At the hybrid DFT (HSE06) level, Mn6C2O in P42/mnm (remark: doubtful: it includes the strain energy of another functional's geometry) shows a ΔE_f of 0.04 eV per atom.
At the SCAN+rVV10 level, H4PbPCl3 in R3 shows a ΔE_f of -0.65 eV per atom.